Simulation summary

crystal & symmetry & theory & mean atomic volume [Å^3/atom] \\
\hline
BrCl$_2$GaSr & P2$_1$/m, monoclinic & r2SCAN+rVV10 & 33 \\
CaIn5Ga & P4/mmm & DFT (r2SCAN) & 26 \\
Ca$_3$Pd$_3$Zn intermetallic & Cmcm, orthorhombic & DFT (r2SCAN) & 22 \\
CrCm$_2$O$_6$ & C2/c, monoclinic & DFT (r2SCAN) & 13 \\